Q: What does hybrid DFT (HSE06) give for the Mn2Se4Ti (010) surface [Cm, no. 8] (t_film = 8.7 Å)?
A: The computed band-gap energy is 0.0 eV.

Task: estimate the HISS result for Bi2Br2MgMnS4 [C2/m, no. 12] (remark: not the ground state).
Answer: computed band-gap energy 2.8 eV

Q: What does hybrid DFT (HSE06) give for GePdPt [P4/nmm, no. 129]?
A: The computed band-gap energy is 0.0 eV.

Q: What does DFT (PBEsol) give for ordered BaTeSe0.5S1.5 [Amm2, no. 38]?
A: The computed band-gap energy is 0.0 eV.

Task: estimate the optB88-vdW result for the As2IrLa (11-20) surface [R-3m, no. 166] (t_film = 6.1 Å).
Answer: computed band-gap energy 0.0 eV

Task: estimate the PBEsol+DMFT result for the GeMnZr (010) surface [Pnma, no. 62] (t_film = 5.6 Å).
Answer: computed band-gap energy 0.0 eV

Task: estimate the DFT-LDA result for Ga2O4Pb [Fd-3m, no. 227].
Answer: computed band-gap energy 1.9 eV

Task: estimate the DFT (PBEsol) result for OPb3Sb2Sr [Imm2, no. 44].
Answer: computed band-gap energy 0.0 eV